Simulation summary

C dangling bond (backed by three C, a C on a Si site of the top layer) with As in place of the C near the interface of SiO2 on the polar faces of 4H-SiC (model 4), 1.1 Å into the 4H-SiC from interface 1, the Si face, (0001), of 4H-SiC against SiO2 by DFT-HSE06 (remark: one site in one model) -> net spin moment, q = 0 0.00 μ_B, nearest-neighbor distance of the As atom, to C, charge state 0 2.008 Å, IAO charge of the As atom, charge state 0 0.61 e